TiSi (Pnma), H diffusing interstitially, no tunneling, in the fastest direction, along [010] | r²SCAN+rVV10 + harmonic transition-state theory on rescaled r²SCAN geometries and vibrations (remark: not checked against measurements) | log10 of the diffusivity in m²/s (100 °C) -15.4 | log10 of the diffusivity in m²/s (400 °C) -11.2 | log10 of the diffusivity in m²/s (800 °C) -9.2 | activation energy of diffusion (Arrhenius slope at 400 °C) 0.70 eV | log10 of the diffusion prefactor D0 in m²/s (400 °C) -5.9
atomic H adsorbed on Ru(0001) precovered with 2.5 chd per nm², 1.59 nm² cell, chd: 1,3-cyclohexadiene | optB88-vdW//rev-vdW-DF2 (remark: the same calculation in rev-vdW-DF2 missed its lab check on clean surfaces) | formation energy (against H2(g)) -0.45 eV
ZrO2 in non-crystalline form, reaction Zr-O + H2O → Zr-OH + H-O of one molecule with one Zr-O bond, at one 1.96 Å bond picked for a low product, with the attacked Zr bonded to 6 O, and the leaving O to 2 Zr at an angle of 146° to the bond | r²SCAN+rVV10 (remark: this method missed its lab check on reaction energies; a learned potential made the glass; other bonds change too; the search is unsure in glasses with a metal; the attacked bond doesn't fully break) | free energy of reaction (each gas at 1 bar, 25 °C) -0.68 eV | free energy of reaction (each gas at 1 bar, 400 °C) -0.01 eV | free energy of reaction (each gas at 1 bar, 900 °C) 0.84 eV
CH3CCH adsorbed on Mo(321) | rev-vdW-DF2 | zero-point energy change on adsorption 0.03 eV | net Bader charge on the adsorbate -1.13 e | work function change on adsorption (one adsorbate per 1.11 nm²) -0.26 eV | highest harmonic wavenumber of the adsorbate 2976 cm-1
layered hexagonal Al0.67Sc0.33N alloyed with La (16.7% of the cation sublattice), flat layers imposed, clamped to the wurtzite phase's (0001) plane at -3% biaxial strain, one quasi-random Al24Sc16La8N48 cell | r²SCAN+rVV10 (remark: not checked against measurements) | energy relative to the wurtzite film 372.0 meV per formula unit
a-InGaZnO (In:Ga:Zn = 4:2:3), O atom (bonded to 2 In and 2 Zn; 3.26 Å from the defect) at an O vacancy (charge 0; the missing O was bonded to 3 In and 1 Zn; nearest metals In at 1.7 Å, In at 2.1 Å, Zn at 2.4 Å, In at 2.7 Å and Zn at 3.1 Å) | HSE06 on r²SCAN geometries (remark: such values missed their lab check; a learned potential made the glass; it may ionize in a larger cell) | quadrupole coupling C_Q of ¹⁷O 2.45 MHz
β-Ga2O3 (C2/m), interstitial Al | r²SCAN with HSE06 band edges (remark: a lower state may be missing; a further charge may be stable) | highest stable charge 3 e | lowest stable charge 2 e
polar orthorhombic (Pca21) HfO2 with 12.5% Ce on the cation sites, the dopants clustered on neighbouring sites, stress-free, Hf28Ce4O64 cell, single domain, axis 1 the long one and 3 along the polarization as counted from fluorite | r²SCAN+rVV10 (remark: not checked against measurements) | piezoelectric constant e33 -1.57 C/m² | piezoelectric constant e31 -1.49 C/m² | piezoelectric constant e32 -1.44 C/m² | piezoelectric constant e15 -0.17 C/m² | piezoelectric constant e24 0.62 C/m²
non-crystalline TiO2 with 4.1 surface OH groups per square nanometer, reaction O-H* + Ru(EtCp)(NC4H4) → O-Ru(EtCp)* + pyrrole (Ru(EtCp)(NC4H4) = (ethylcyclopentadienyl)(pyrrolyl)ruthenium), 1.46 nm² cell, gas at 10 Pa | transition-state theory on optB88-vdW//r²SCAN+rVV10 (remark: r2SCAN+rVV10 missed its lab check on sticking probabilities; one patch of a glass that a learned potential made; with estimated vibrations) | Arrhenius activation energy of the reaction from the adsorbed state (250 °C) 0.87 eV | log10 of the rate constant of the reaction from the adsorbed state in s⁻¹ (250 °C) 4.8 | log10 of the reverse rate constant in s⁻¹ (250 °C) 7.1 | log10 of the reaction probability per collision (250 °C) 0.0
zinc-blende GaP (F-43m), interstitial H, charge +1, no free-carrier scattering, 1e20 defects/cm³ | PBEsol (partly with r²SCAN force constants) + T-matrix and Boltzmann transport (remark: the same calculation in r2SCAN missed its lab check on dopants that give free carriers; the defect's scattering is probably a little low; rough, as an atom is too loosely held to be harmonic) | lattice thermal conductivity at 300 K (with only the defect's force-constant change, as if it had no mass) 29.5 W/(m K)
amorphous SiO2 surface at a coverage of 4.1 Si-CH3 groups per nm², C atom (in a molecule with no bond to the surface; bonded to H and 2 C; one of 5 alike) of intact adsorbed PhSH, coverage 0.69 per nm² | PBEsol ΔSCF on r²SCAN+rVV10 geometries (remark: its lab check passed, but had no case like this; one small patch, and a learned potential made the glass) | core-level C 1s binding energy (from the vacuum level of the adsorbate-free surface, calibrated to one measured line) 289.18 eV
zinc-blende Si0.5Ge0.5, Nb_Si, an ordered alloy, net spin 0 μB at charge +1 and 1 μB at charge 0 | DD-r²SCAN (remark: such values missed their lab check) | vertical emission energy if radiative (electron capture at charge +1) 0.63 eV | vertical photoionization energy (hole release from charge +1) 0.47 eV
SrSnO3 crystallizing in the ilmenite structure type, stress-free, space group R-3 | r²SCAN+rVV10 (remark: not checked against measurements; the ilmenite-type cell's phonons weren't tested) | shortest lattice constant 5.601 Å | middle lattice constant 5.601 Å | longest lattice constant 16.105 Å | volume per formula unit 72.91 Å³ | largest displacement from an ideal site 0.14 Å
Al3Sc (Pm-3m), O migration by the interstitial mechanism, under 1 bar of O2, as if the solution stayed dilute and no compound formed | PBEsol + harmonic transition-state theory on rescaled r²SCAN geometries and vibrations (remark: not checked against measurements; beyond the dilute limit, so only a formal value) | log10 of the permeability in atoms/(m s) (100 °C) 50.8 | log10 of the permeability in atoms/(m s) (400 °C) 36.1 | log10 of the permeability in atoms/(m s) (800 °C) 29.3
otherwise H-covered Si(110), gain peak (mostly the Si-H stretch of SiH bonded to Si) in the infrared difference spectrum (after less before, reacting groups only, field normal to the surface, 20 cm-1 line width) of the step SiH2CH3* → SiH* + CH4(g) (at two bonded surface atoms (Si-SiH2CH3 and Si-H)), 1.3 nm² cell | r²SCAN+rVV10 (remark: the product may have lower forms) | harmonic wavenumber 2021 cm-1
first transition state in the aqueous cleavage of the Hf-N bond of Hf(OH)3-NH2 (a cluster model of the oxidised surface of a nitride of Hf) by HF, 3 further explicit waters, etchant at 1 mol/L, a path on which the metal first binds the new group; at this point: Hf-F forms | B3LYP-D4/C-PCM | Hf-N distance (bond to the leaving group) 2.364 Å | magnitude of the imaginary frequency 119 cm-1 | Hf-F distance (forming bond) 2.859 Å | angle between the forming bond and the bond to the leaving group 64 degrees
neutral V atom interacting with a neutral Os atom in vacuum, lowest electronic state found, spin-unrestricted | scalar-relativistic r²SCAN | net number of unpaired spins (1.3 Å apart) 1 | net number of unpaired spins (1.4 Å apart) 1 | net number of unpaired spins (1.5 Å apart) 1 | net number of unpaired spins (1.6 Å apart) 1
gas-phase reaction Si(NMe2)4 + NH3 → Si(NH2)(NMe2)3 + HNMe2 | ωB97M-V//PBE0-D3(BJ) (remark: not checked against measurements; the barrier from the reactants' complex may be much higher) | activation enthalpy at 298 K (one step, from separated reactants) 153.0 kJ/mol | Gibbs energy of activation at 298 K and 1 bar (one step, from separated reactants) 202 kJ/mol | Gibbs energy of activation at 500 K and 1 bar (one step, from separated reactants) 234 kJ/mol | Gibbs energy of activation at 700 K and 1 bar (one step, from separated reactants) 265 kJ/mol
reaction iPr-dad* → 2 CH3CH(CH3)NCH* on Si-terminated CoSi2(111), iPr-dad: 1,4-diisopropyl-1,4-diazabutadiene | harmonic transition-state theory on r²SCAN+rVV10//rev-vdW-DF2 (remark: the same calculation in rev-vdW-DF2 missed its lab check on barriers) | log10 of the forward rate constant in s⁻¹ (200 °C) 4.3 | log10 of the forward rate constant in s⁻¹ (300 °C) 5.9 | log10 of the forward rate constant in s⁻¹ (400 °C) 7.1 | log10 of the backward rate constant in s⁻¹ (300 °C, per site at unit coverages) 3.0 | log10 of the reaction probability per collision from the gas (300 °C) 0.0
gaseous AuMe(CNMe), name: methyl(methyl isocyanide)gold | ωB97X-D3(BJ) | shortest Au-C distance (center to ligand) 1.989 Å | longest Au-C distance (center to ligand) 2.054 Å | C-Au-C angle 180 degrees
Ba-doped m-Hf0.5Zr0.5O2 (P21/c), 3.12 cat% Ba, with 1.56% compensating O vacancies, clamped to the polar phase's (111) plane at -1% biaxial strain, in its own lowest orientation, one quasi-random Zr16Hf15BaO63 cell | r²SCAN+rVV10 (remark: the monoclinic phase is strongly distorted) | mean Bader charge of Ba 1.54 e | mean Bader charge of Hf 2.72 e | mean Bader charge of Zr 2.69 e | mean Bader charge of O -1.35 e
SiGe (F-43m) with Sb on 0.926% of the Si sites (2.2×10²⁰ cm⁻³), ordered alloy, periodic array of neutral dopants, at the undoped r2SCAN lattice, no spin-orbit coupling | DFT-r2SCAN (remark: not checked against measurements) | number of free electrons per dopant 1
monoclinic (P21/c) ZrO2 with Mg on 3.12% of the cation sites and compensating vacancies on 1.56% of the O sites, clamped to the polar phase's (001) plane at +3% biaxial strain, in its own lowest orientation, one quasi-random Zr31MgO63 cell | r²SCAN+rVV10 | density 5.628 g/cm³ | effective polar phonon frequency 341 cm-1
amorphous SiOCN with 11% H (modelled as Si40O40N18C10H14), reaction Si-N + NH3 → Si-NH2 + H-N of one molecule with one Si-N bond, at one 1.77 Å bond picked as typical, with the attacked Si bonded to 1 O and 3 N, and the leaving N to 3 Si at angles of 119° and 122° to the bond | r²SCAN+rVV10 (remark: the glass is a bond-switching model; the highest of 2 saddles) | zero-point correction to the transition-state energy (relative to the free gas and the empty glass) 0.02 eV